Within ωB97M-V with measured sublimation enthalpies, the reaction MoHCp(CO)3(g) + 10 N2O(g) → Mo(s) + 5 CO2(g) + 3 CO(g) + 3 H2(g) + 10 N2(g) (remark: this method missed its lab check) is found to have a Δ$_{r}$H(298 K) of -29.50 eV.
the reaction Ru(CH2CHCH2)2(cod)(g) + 7 N2H4(g) → Ru(s) + 14 HCN(g) + 18 H2(g) (cod: 1,5-cyclooctadiene) was studied in ωB97M(2) with measured sublimation enthalpies (remark: the same calculation in ωB97M-V missed its lab check), where its Δ$_{r}$H(298 K) equals 11.01 eV.
the reaction Ir(MeCp)(cod)(g) + 4/11 (CH3)3CNH2(g) → Ir(s) + 1.886 cod(g) + 4/11 HCN(g) (cod: 1,5-cyclooctadiene) was studied in ωB97M(2) with measured sublimation enthalpies (remark: the same calculation in ωB97M-V missed its lab check), where its Δ$_{r}$H(298 K) equals 1.94 eV.